Calculated properties

* EuCO3 (R3m, #160), at 6 GPa: DFT (PBE) calculated VBM–CBM gap 0.3 eV
* YSc4BN6 (P4mm, #99): DFT (PBEsol) cell volume per atom 11 A^3/atom
* ordered Mg1.5Zn1.5Al2N4 (C2, #5), +1.5% uniaxial strain along [010]: r2SCAN meta-GGA distance from magnesium to the furthest atom in its first coordination sphere 2.306 angstrom, average transverse strain -0.626 %
* ordered Mg0.5Cd0.25Zn0.25O (Imm2, #44): MACE-MPA-0 (machine-learned potential) cell volume per atom 11 A^3/atom
* CoNiSi4 (P4/mmm, #123), -2.4% uniaxial strain along [100]: PET-OMAD-S (machine-learned potential) strain energy 4.863 meV/atom, uniaxial stress σ (positive in tension) -5.025 GPa
* ordered Mg0.375Cd0.625O (Pm, #6): DFT (PBEsol) enthalpy of formation -1.7 eV atom⁻¹
* GeSi2O6 (C222, #21), +0.75% biaxial strain in the (001) plane: MACE-MPA-0+D3(BJ) (machine-learned potential) cell volume per atom 15 A^3/atom
* CrNiTe2 (R3m, #160): PET-OMat-S (machine-learned potential) enthalpy of formation 0.1 eV atom⁻¹
* ordered Sn0.125Si0.375Ge0.5 (P-4m2, #115), -0.8% uniaxial strain along [001]: r2SCAN meta-GGA cell volume per atom 23 A^3/atom
* ordered SnPb2Se1.5Te1.5 (Cm, #8): HSE06@PBE calculated VBM–CBM gap 0.4 eV
* MgSc2GeO6 (P2_1/c, #14): DFT (PBEsol) Debye temperature from elastic constants 682.8 K
* matlockite PbFCl, at 2 GPa: GLLB-SC directional harmonic mean hole mass ⟨1/mh*⟩⁻¹ 0.916 m0
* NiNaF3 (Pm-3m, #221): DFT (PBEsol) (remark: doubtful) polycrystalline shear modulus in the Voigt-Reuss-Hill approximation 31.80 GPa, isotropic Young's modulus in the Voigt–Reuss–Hill (VRH) scheme 85.91 GPa, elastic tensor component C11 166.6 GPa, elastic tensor component C12 60.50 GPa, elastic tensor component C44 22.30 GPa, νH 0.351
* KNaNiF4 (Fmm2), +2% biaxial strain in the (110) plane, other dimensions held: DFT (PBE) calculated VBM–CBM gap 1.7 eV
* Na3Ni3CrO8 (R-3m, #166): PBE+U highest spin magnetic moment among all atomic sites 2.120 μB
* ZnO (P42/mnm): HSE06@PBE calculated VBM–CBM gap 2.5 eV; vs experiment: ZnO (hexagonal): band gap 3.2 eV (300 K, direct)